Experiment gives Cu2GeS4Zn (I-42m) a band gap of 2.25 eV (stannite, 300 K, direct). With evGW@r2SCAN, we obtain for stannite Cu2GeS4Zn a calculated widest gap in the density of states around EF of 1.214 eV and a calculated energy of the lowest unoccupied state relative to the highest occupied state of 1.214 eV.
With HSE06, we obtain for the (11-20) surface of Mg4IrRhGe2 (P-6m2) (6.4 Å film) a calculated E_gap of 0.00 eV.
Calculations on As substituting for Sn (site 1 of 6) in Sn3Ge2 (C2) (1 in 18) with GGA-PBEsol yield a substitutional energy of 0.24 eV.
With vdW-DF2, we obtain for a neutral Cu-on-Rh antisite defect (next to 4 Al and 4 Cu) in tetragonal Al4CuRh5 (#123) (40-atom cell, chemical potentials of the pure elements) (remark: doubtful: it includes the strain energy of another functional's geometry) a formation energy of 0.40 eV.
With r²SCAN, we obtain for triclinic Br10CoY6 (#2) an E_form of -1.91 eV per atom.
With HSE06, we obtain for the (110) surface of In3Se2S2 (C2/m) (3.7 Å film) a work function Φ of 5.39 eV.
Calculations on rhombohedral N3Ti4(11-20) surface (#166) (7.4 Å thick) with MEAM (force field) yield a surface energy of 2.48 J/m^2.
With HSEsol, we obtain for monoclinic Ag6SrZn6 (#12) a DOS within ~0.4 eV of EF of 0.279 states/eV per atom.
Calculations on a sheet of Sn2NiF6 with HSE12 yield a calculated widest gap in the density of states around EF of 5.544 eV, a calculated energy of the lowest unoccupied state relative to the highest occupied state of 5.544 eV and a maximum atom-resolved spin moment of 1.808 μB.
Calculations on a sheet of TaWReS6 (Cm) (3 layers) with HSE12s+SOC (remark: doubtful) yield a CBM depth below vacuum of 4.48 eV.
With vdW-DF2, we obtain for Br at the Te position in monoclinic Cs2PdSeTe (#8) (1 of 7 replaced) (remark: doubtful: it includes the strain energy of another functional's geometry) a substitutional energy of -0.80 eV.
With HSE06, we obtain for orthorhombic CsFe2PSb (#63) a DOS within ~0.4 eV of EF of 0.283 states/eV per atom, a near-EF spin polarization of 90.44 % and a maximum atom-resolved spin moment of 2.660 μB.